Computed values

Al$_2$In$_5$As$_7$ (P1, No. 1), point defect $\mathrm{Fe_{Al}}$ (site 2 of 2), 1 in every 4 substituted
functional: r2SCAN0
computed widest gap in the density of states around E$_F$: 1.884 eV
computed energy of the lowest unoccupied state relative to the highest occupied state: 1.884 eV
total magnetic moment per cell: 5 μ_B
maximum local spin moment: 3.936 μ_B

ferroelectric RbH$_2$PO$_4$, point defect $\mathrm{S_{O}}$ (next to 1 H and 1 P), 1 in every 16 substituted
functional: DFT-HSE06
computed widest gap in the density of states around E$_F$: 5.539 eV
computed energy of the lowest unoccupied state relative to the highest occupied state: 5.539 eV

MgBeZn2O4 (I-42m), neutral Be-on-Zn antisite, 40-atom cell
functional: DFT-HSE06
computed widest gap in the density of states around E$_F$: 4.066 eV
computed energy of the lowest unoccupied state relative to the highest occupied state: 4.066 eV

ordered Mg$_{0.5}$Cd$_{0.25}$Zn$_{0.25}$S (P3m1, No. 156)
functional: DSH
computed widest gap in the density of states around E$_F$: 3.611 eV
computed energy of the lowest unoccupied state relative to the highest occupied state: 3.611 eV

Li2TaNbO6 (Pmm2)
functional: DFT-r2SCAN
computed widest gap in the density of states around E$_F$: 2.457 eV
computed energy of the lowest unoccupied state relative to the highest occupied state: 2.457 eV

ordered ZnSe$_{0.5}$Te$_{0.5}$ (R3m, No. 160), neutral point defect $\mathrm{V_{Te}}$ (site 1 of 4), cell size N$_{atoms}$ = 48
functional: DFT-PBEsol
computed widest gap in the density of states around E$_F$: 0.483 eV
computed energy of the lowest unoccupied state relative to the highest occupied state: 0.483 eV
observed: undoped ZnSe0.5Te0.5 (alloy, F-43m): band gap 2.3 eV

SiO$_2$ (C2/m, No. 12), point defect $\mathrm{Mg_{Si}}$ (site 1 of 2), 1 in every 12 substituted
functional: DFT (LDA)
computed widest gap in the density of states around E$_F$: 5.085 eV
computed energy of the lowest unoccupied state relative to the highest occupied state: 0.000 eV
observed: undoped SiO2 (phase not stated): band gap 8.8 eV

wolframite TaInO$_4$ (P2/c, No. 13), point defect $\mathrm{Zn_{In}}$, with 25% zinc
functional: DFT-PBEsol
computed widest gap in the density of states around E$_F$: 3.652 eV
computed energy of the lowest unoccupied state relative to the highest occupied state: 0.000 eV

CaCu3Sn4O12 (Im-3), Se substituting for O, 1 in 24
functional: r2SCAN+D3(BJ)
computed widest gap in the density of states around E$_F$: 0.776 eV
computed energy of the lowest unoccupied state relative to the highest occupied state: 0.776 eV

Hg3Zn3Se4Te2 (Cm), neutral Zn interstitial, 36-atom cell
functional: HSE12
remark: doubtful: the step to a band edge, which was taken from another method's bands, may not hold here
computed widest gap in the density of states around E$_F$: 1.083 eV
computed energy of the lowest unoccupied state relative to the highest occupied state: 1.083 eV

Sb2Se2Te (R3m)
functional: DD-RSH-CAM
computed widest gap in the density of states around E$_F$: 0.599 eV
computed energy of the lowest unoccupied state relative to the highest occupied state: 0.599 eV

In$_7$P$_6$As (P1, No. 1), neutral point defect $\mathrm{As_{P}}$ (site 1 of 6), cell size N$_{atoms}$ = 28
functional: HISS
computed widest gap in the density of states around E$_F$: 1.627 eV
computed energy of the lowest unoccupied state relative to the highest occupied state: 1.627 eV